{"compound": "BaSb (barium antimonide)", "space_group": "P-62m", "system": "neutral Ba vacancy (V_Ba) (site 2 of 2), periodic cell with 36 atoms", "method": "DFT (r2SCAN)", "remark": "doubtful", "net spin magnetization integrated over the cell [μB]": 0.268, "largest on-site spin moment [μB]": 0.170}
{"compound": "In2Te (indium telluride)", "space_group": "Cmcm", "system": "(100)-oriented surface, d_slab = 8.7 Å", "method": "DFT (r2SCAN)", "density of states within about 0.2 eV of the Fermi energy [states/eV per atom]": 0.326}
{"compound": "PdCr2Te4 (palladium chromium telluride)", "space_group": "I41/amd", "method": "DFT (r2SCAN)", "density of states within about 0.4 eV of the Fermi energy [states/eV per atom]": 0.540, "electron spin polarization in an energy window around EF [%]": -4.01, "largest on-site spin moment [μB]": 3.232}
{"compound": "intermetallic ZrNb7Ni", "space_group": "Imm2", "method": "PET-OMat-S (machine-learned potential)", "aggregate shear-wave velocity VS [km s⁻¹]": 1.837, "Debye characteristic temperature from elastic data [K]": 237.0}
{"compound": "intermetallic Ni5PtAl2", "space_group": "I4/mmm", "method": "hybrid DFT (HSE06)", "density of states within about 0.4 eV of the Fermi energy [states/eV per atom]": 0.208, "electron spin polarization in an energy window around EF [%]": -7.49, "largest on-site spin moment [μB]": 0.646, "ΔH_mix relative to Ni3Al (Pm-3m) and Pt3Al (Pm-3m) [meV atom⁻¹]": -48.97}
{"compound": "gadolinium cuprate(100) slab", "space_group": "I4/mmm", "system": "d_slab = 5.8 Å", "method": "DFT-PBEsol", "electron work function [eV]": 4.35}
{"compound": "K2SCl4Br2(101) slab", "space_group": "I4/m", "system": "d_slab = 11.3 Å", "method": "DFT (r2SCAN)", "E_vac − E_CBM [eV]": 4.43}
{"compound": "W2Co3Ni3", "space_group": "R32", "method": "MACE-MPA-0 (machine-learned potential)", "G_VRH [GPa]": 78.31, "Hill Young's modulus EH [GPa]": 214.4, "elastic constant C11 [GPa]": 381.6, "elastic constant C12 [GPa]": 243.6, "elastic constant C13 [GPa]": 214.5, "elastic constant C33 [GPa]": 353.1}
{"compound": "scheelite-type barium tungstate", "space_group": "I41/a", "system": "Ru at the W position (Ru_W), doped with 25% ruthenium", "method": "PBEsol+SOC", "net spin magnetization integrated over the cell [μB]": 1.995, "largest on-site spin moment [μB]": 1.027, "largest orbital moment magnitude on any atom [μB]": 0.061}
{"compound": "BaCu2InSeS3", "space_group": "Cm", "method": "N12", "density of states within about 0.4 eV of the Fermi energy [states/eV per atom]": 0.342, "ΔH_mix relative to BaCu2InS4 (I-42m) and BaCu2InSe4 (I-42m) [meV atom⁻¹]": 5.118}
{"compound": "indium niobate", "space_group": "C2/m", "system": "Pb at the In position (Pb_In), 1 in every 6 substituted", "method": "DFT-PBEsol", "calculated largest energy gap near the Fermi level [eV]": 1.744, "calculated highest occupied to lowest unoccupied eigenvalue gap [eV]": 0.174}
{"compound": "Cd2ZnS2Te", "space_group": "Cm", "system": "(010) surface, 8.3 Å film", "method": "BEEF-vdW", "remark": "doubtful: it includes the strain energy of another functional's geometry", "surface energy per unit area [J m-2]": 0.28}